Simulation summary

* aniline adsorbed on bare Si0.5Ge0.5(100), with buckled dimers (p(2×2)), coverage 0.82 per nm², intact: rev-vdW-DF2//r²SCAN+rVV10 (remark: the same calculation in r2SCAN+rVV10 missed its lab check; one random arrangement of the alloy) adsorbate binding energy Eb (more negative = stronger binding) -1.38 eV
* conversion of adsorbed Ti(N(CH3)2)2Cl2 and Al(CH3)2 species into adsorbed Ti(N(CH3)2)2Cl and Al(CH3)2Cl species on Al3Ti(110) with Al termination: harmonic transition-state theory on RPBE//rev-vdW-DF2 (remark: further bonds break past the saddle) log10 of the forward rate constant in s⁻¹ at 200 °C, per site at unit coverages 4.9, log10 of the forward rate constant in s⁻¹ at 300 °C, per site at unit coverages 6.2, log10 of the forward rate constant in s⁻¹ at 400 °C, per site at unit coverages 7.1
* HF2⁻-induced Si–O scission of SiF3-OSi(NH2)3 (SiON cluster model) in water, 3 further explicit waters, etchant at 1 mol/L, associative path: B3LYP-D4/C-PCM (remark: this method missed its lab check) ΔG at 25 °C from the lower to the upper of the two points defining the ωB97M-V barrier 67.3 kJ/mol
* Lu-doped layered hexagonal GaN (16.7% of cation sites, layers held flat), clamped to the wurtzite phase's (0001) plane at -3% biaxial strain, one quasi-random Ga40Lu8N48 cell: r²SCAN+rVV10 effective number of nearest neighbors of Ga 3.2, mean interatomic distance from Ga to its bonded neighbors 1.857 Å, effective number of nearest neighbors of Lu 4.0, mean interatomic distance from Lu to its bonded neighbors 2.157 Å, effective number of nearest neighbors of N 3.0, mean interatomic distance from N to its bonded neighbors 1.878 Å